DFT results

Compound & System & observed & Method & Result \\
\hline
B2 CoFe & - & ordered moment = 3 μB (CuZn type, for Fe, ordered state) & WC & density of states N(E) averaged over approximately E$_F$ ± 0.2 eV 0.685 states/eV per atom; Fermi velocity averaged over the Fermi surface 3.552 10⁵ m/s; spin polarization around the Fermi energy -58.30 %; max. atomic spin moment m$_s$ 2.759 μB \\
bcc Ta & biaxial ε$_∥$ = +1%, (001) plane & - & r²SCAN & density of states N(E) averaged over approximately E$_F$ ± 0.2 eV 1.291 states/eV per atom; Fermi velocity averaged over the Fermi surface 5.979 10⁵ m/s \\